Calculated properties

Cu5Zn8 (I-43m) was studied in DFT-r2SCAN, where its density equals 8.37 g/cm³, its energy above competing phases equals -13 meV/atom, its cohesive energy equals 2.53 eV/atom and its states at Fermi level equals 0.15 per eV per atom.
the ScVSi(001) surface (P4/nmm) was studied in DFT-r2SCAN, where its surface energy equals 1.1 J/m².
the YMoN2(012) surface (Pnma) was studied in DFT-r2SCAN, where its work function equals 3.7 eV.
Within DFT-r2SCAN, NiIr3O6 (P2/m) is found to have a volume of 11 Å³ per atom.
Th13N14 (R-3m) was studied in DFT-r2SCAN, where its bulk modulus equals 177 GPa.
Within DFT-r2SCAN, BaLaZr2AsO5 (P4/nmm) is found to have a volume of 17 Å³ per atom.
InAs3O9 (P-6c2) was studied in DFT-HSE06, where its computed least direct gap equals 4.71 eV and its computed band gap with spin-orbit coupling equals 4.53 eV.
the Y3Zr2Sn2Sb(110) surface (Cmcm) was studied in DFT-r2SCAN, where its work function equals 4.3 eV.
MnClF (Pmmn) was studied in r²SCAN+rVV10, where its volume equals 19 Å³ per atom.
Within DFT-r2SCAN, RaHfSe3 (Pnma) is found to have a volume of 29 Å³ per atom.
Na2Ni2Mo3O12 (Pna2_1) was studied in r²SCAN+U (remark: the magnetic order is undecided), where its lead of parallel spins over the best other order equals -2 meV per magnetic atom.
Be2Te3O8 (C2/c) was studied in DFT-r2SCAN, where its formation energy equals -1.6 eV per atom.
Within DFT-r2SCAN, Hf6Ga2Pb3C3 (R-3m) is found to have a density of 11.64 g/cm³, an energy above competing phases of 36 meV/atom, a cohesive energy of 6.04 eV/atom and a states at Fermi level of 0.26 per eV per atom.
Within DFT-r2SCAN, the (10-1) surface of NaCaBiMoO6 (P21) is found to have a surface energy of 0.4 J/m².
Within DFT-r2SCAN, SrAl2O4 (Pnma) is found to have a bulk modulus of 184 GPa.
Within DFT-r2SCAN, Ca2Bi2O7 (Pnma) is found to have a volume of 14 Å³ per atom.
Within RPBE, the W3AlSi(001) surface (P4/nmm) (slab: large) is found to have an adsorption energy of H by RPBE of -0.05 eV.
Within DFT-HSE06, YGeTe (P-3m1) is found to have a computed band gap of 0.0 eV.
Within r²SCAN+rVV10, CuTaO3 (R-3c) is found to have a volume of 11 Å³ per atom.
Sr2NiBON (P4/nmm) was studied in r²SCAN+rVV10, where its shear modulus equals 66 GPa and its Young's modulus equals 166 GPa.
ScTi2Ni4Pd5 (P4/mmm) was studied in DFT-r2SCAN, where its shear modulus equals 85 GPa and its Young's modulus equals 222 GPa.
Ni5CuTe2 (I4/mmm) was studied in a learned potential, on a structure that the potential relaxed and DFT didn't, where its volume by a learned potential, on a structure that it relaxed and DFT didn't equals 15.69 Å³ per atom, its formation energy by a learned potential, on a structure that it relaxed and DFT didn't equals -0.084 eV per atom and its energy above rivals by a learned potential, on a structure that it relaxed and DFT didn't equals 67 meV per atom.
The (10-10) surface of RhTe (P63/mmc) (sites: 1) was studied in RPA, on RPBE's structures, where its adsorption energy of O in the RPA equals 1.61 eV, its adsorption energy of OH in the RPA equals 0.27 eV and its adsorption energy of O less that of OH in the RPA equals 1.35 eV.
Within DFT-r2SCAN, Hf4Nb2Pt6In4SnSb (C2) is found to have a shear modulus of 51 GPa and a Young's modulus of 137 GPa.